Computed values

CsRb5Au2Br4 (C2/m) was studied in HISS+SOC, where its calculated band-gap energy equals 3.7 eV.